Calculated properties

Crystal; System; Functional; Remark; Result
SiO₂(101) surface (α-cristobalite) bearing 4.9 OH/nm² as single silanols; "reaction O-Fe(C5H5)* + N2H4 → O-Fe(NHNH2)* + CpH (co-reactant's ligand exchange; following O-H* + FeCp2 → O-Fe(C5H5)* + CpH; the grafted Fe is bonded to one O and one OH of the surface), 1.63 nm² slab cell"; RPBE//r²SCAN+rVV10; not checked against measurements; "adsorption energy before reaction (negative if bound) -0.66 eV; reaction energy (from the separated reactants to the separated products) 0.51 eV; reaction energy (from the separated reactants to the separated products, at the best site found) 0.49 eV; reaction energy (from the separated reactants to the adsorbed products, before desorption) -0.06 eV; desorption energy of the gaseous product 0.56 eV"
Ge(001)-(2×1):Cl; "reaction AsH3(g) + Cl* → AsH2* + HCl(g) (exchange with a surface group; the two bonds swap partners) at a surface Ge atom, 2.56 nm² slab cell"; r²SCAN+rVV10; not checked against measurements; "adsorption energy before reaction (negative if bound) -0.14 eV; reaction energy (from the separated reactants to the separated products) -0.07 eV; reaction energy (from the separated reactants to the adsorbed products, before desorption) -0.17 eV; desorption energy of the gaseous product 0.10 eV"
clean Si(111)-(2×2) adatom reconstruction; "reaction GeH3SiH3(g) → GeH2SiH3* + H* (dissociative adsorption; GeH2SiH3 goes to the Si adatom and H to the Si rest atom) at an adatom and the nearest rest atom (bare Si and bare Si), 1.54 nm² slab cell"; r²SCAN+rVV10; not checked against measurements; "adsorption energy before reaction (negative if bound) -0.35 eV; reaction energy (from the separated reactants to the product) -2.13 eV"
β-phase Si₃N₄(0001) at coverages of 6.0 NH₂ nm⁻² and 6.0 NH nm⁻²; "reaction N-SiMe(NMe2)2* + NH3 → N-SiMe(NH2)(NMe2)* + HNMe2 (co-reactant's ligand exchange; following N-H* + SiMe(NMe2)3 → N-SiMe(NMe2)2* + HNMe2; the grafted Si is bonded to one NH of the surface), periodic cell with a 1.50 nm² cross section"; HSE06-D3(BJ)//r²SCAN+rVV10; not checked against measurements; "adsorption energy before reaction (negative if bound) -0.39 eV; reaction energy (from the separated reactants to the separated products) 0.02 eV; reaction energy (from the separated reactants to the adsorbed products, before desorption) -0.35 eV; desorption energy of the gaseous product 0.37 eV"